r²SCAN ΔSCF on r²SCAN+rVV10 geometries run on a-Al₂O₃ (7.2 OH/nm²), Si atom (bonded to 3 H and N) of intact adsorbed SiH3(NEt2), surface concentration Γ = 0.90 nm⁻² (remark: not checked against measurements; one small patch, and a learned potential made the glass; the surface is metastable, as it has a lower form) finished: core-level Si 2p3/2 binding-energy shift (relative to Si bonded to 3 H and N in gaseous SiH3(NEt2)) = 0.22 eV, initial-state part of the Si 2p3/2 shift (relative to Si bonded to 3 H and N in gaseous SiH3(NEt2)) = 1.22 eV, final-state (screening) part of the Si 2p3/2 shift (relative to Si bonded to 3 H and N in gaseous SiH3(NEt2)) = -1.00 eV
B3LYP-D4/C-PCM run on the first transition state in the aqueous cleavage of the Si-O bond of Si(OSiH3)2(NH2)-OSiH3 (a cluster model of silicon oxynitride) by water (helped by H3PO4), 3 further explicit waters, etchant at 1 mol/L, associative path; at this point: Si-O forms finished: Si–O_LG distance (LG: leaving group) = 1.610 Å, modulus of the imaginary frequency ω_i = 119 1/cm, length of the partially formed Si-O bond = 2.264 Å, angle between the forming bond and the leaving-group bond = 85 degrees